Computed values

amorphous form of Ga₂O₃, H atom (neighbours Ga at 1.56 Å (which has 3 O); nearest O at 2.79 and 2.85 Å) at an O vacancy holding one H (charge 0; as H on metal; the missing O was bonded to 3 Ga; nearest metals Ga at 1.9 Å, Ga at 2.1 Å, Ga at 2.3 Å, Ga at 3.1 Å and Ga at 3.1 Å) by DFT-r2SCAN (remark: a learned potential made the glass; this form is never the stable one in HSE06) => atomic s spin population ρ_s in the PAW sphere 0.003 electrons
amorphous InGaZnO_x (In/Ga/Zn molar ratio 2/1/2), O atom (neighbours Ga at 1.83 Å (which has 3 O), Zn at 1.96 Å (4 O), In at 2.12 Å (5 O); 3.17 Å from the defect) at an O vacancy holding one H (charge 0; as H on metal; the missing O was bonded to 2 Ga and 1 Zn; nearest metals Ga at 1.7 Å, Zn at 1.9 Å, Ga at 2.3 Å, Zn at 3.0 Å and In at 3.4 Å) by LAK on r²SCAN geometries (remark: a learned potential made the glass; it may ionize in a larger cell; this form is never the stable one in HSE06) => atomic s spin population ρ_s in the PAW sphere 0.007 electrons, p-orbital spin population in the atom's PAW sphere 0.047 electrons
amorphous Ga-Zn oxide (Ga:Zn = 1:1), Ga atom (neighbours O at 1.81, 1.88, 1.92, 2.04 and 2.08 Å; nearest metal Ga at 2.88 Å; 4.88 Å from the defect) at an O vacancy (charge +1; the missing O was bonded to 2 Ga and 1 Zn; nearest metals Ga at 1.6 Å, Ga at 2.0 Å, Zn at 2.4 Å, Zn at 3.1 Å and Zn at 3.2 Å) by DFT-r2SCAN (remark: a learned potential made the glass; this form is never the stable one in HSE06) => atomic s spin population ρ_s in the PAW sphere 0.002 electrons, p-orbital spin population in the atom's PAW sphere 0.003 electrons, spin-up minus spin-down d occupation in the atom's PAW sphere 0.002 electrons
amorphous InGaZnO_x (In/Ga/Zn molar ratio 2/3/1), Zn atom (neighbours O at 1.88, 1.91, 2.09 and 2.18 Å; nearest metal Ga at 2.90 Å; 5.64 Å from the defect) at an O vacancy with one H 6.0 Å away (charge 0; as H on metal; the missing O was bonded to 1 In and 2 Ga; the metals nearest to the vacant site are In at 2.0 Å, Zn at 2.2 Å, Ga at 2.5 Å, Ga at 3.0 Å and In at 3.1 Å) by HSE06 on r²SCAN geometries (remark: a learned potential made the glass; this form is never the stable one in HSE06) => atomic s spin population ρ_s in the PAW sphere 0.008 electrons, p-orbital spin population in the atom's PAW sphere 0.021 electrons, spin-up minus spin-down d occupation in the atom's PAW sphere 0.025 electrons
InGaZnO₄ in a low-density amorphous state at 4.75 g/cm³, In atom (neighbours O at 2.07, 2.11 and 2.12 Å; nearest metal Ga at 2.96 Å; 1.72 Å from the defect) with the most spin in its sphere at an O vacancy with one H 4.1 Å away (charge 0; as H on metal; the missing O was bonded to 1 In and 2 Ga; the metals nearest to the vacant site are In at 1.7 Å, Ga at 2.3 Å, Zn at 2.3 Å, Zn at 3.8 Å and Ga at 3.8 Å) by LAK on r²SCAN geometries (remark: a learned potential made the glass; this form is never the stable one in HSE06) => atomic s spin population ρ_s in the PAW sphere 0.179 electrons, p-orbital spin population in the atom's PAW sphere 0.101 electrons, spin-up minus spin-down d occupation in the atom's PAW sphere -0.005 electrons
amorphous GaZnO_x (Ga/Zn = 5/1), H atom (neighbours Zn at 1.73 Å (which has 3 O), Ga at 1.81 Å (3 O); nearest O at 2.55 and 2.77 Å) at an O vacancy holding one H (charge 0; as H on metal; the missing O was bonded to 2 Ga and 1 Zn; nearest metals Ga at 1.6 Å, Ga at 1.9 Å, Zn at 2.3 Å, Ga at 3.0 Å and Ga at 3.3 Å) by HSE06 on r²SCAN geometries (remark: a learned potential made the glass; this form is never the stable one in HSE06) => atomic s spin population ρ_s in the PAW sphere 0.068 electrons
amorphous InGaZnO_x (In/Ga/Zn molar ratio 1/2/1), Zn atom (neighbours O at 2.05, 2.05, 2.06 and 2.37 Å; H at 1.68 Å; nearest metal Ga at 2.92 Å; 1.68 Å from the defect) at an O vacancy holding one H (charge 0; as H on metal; the missing O was bonded to 1 In, 1 Ga and 1 Zn; nearest metals Ga at 1.8 Å, Zn at 2.2 Å, In at 2.5 Å, Zn at 3.2 Å and Ga at 3.2 Å) by LAK on r²SCAN geometries (remark: a learned potential made the glass; this form is never the stable one in HSE06) => atomic s spin population ρ_s in the PAW sphere 0.010 electrons, p-orbital spin population in the atom's PAW sphere 0.009 electrons, spin-up minus spin-down d occupation in the atom's PAW sphere 0.002 electrons
amorphous In-Ga oxide (In:Ga = 1:5), O atom (neighbours Ga at 1.85 Å (which has 4 O), Ga at 1.96 Å (4 O), Ga at 1.97 Å (4 O); 1.74 Å from the defect) at an O vacancy with one H 3.0 Å away (charge 0; as H on metal; the missing O was bonded to 3 Ga; the metals nearest to the vacant site are Ga at 1.6 Å, Ga at 1.8 Å, Ga at 2.2 Å, Ga at 3.5 Å and Ga at 3.5 Å) by DFT-r2SCAN (remark: a learned potential made the glass; this form is never the stable one in HSE06) => atomic s spin population ρ_s in the PAW sphere 0.011 electrons, p-orbital spin population in the atom's PAW sphere 0.057 electrons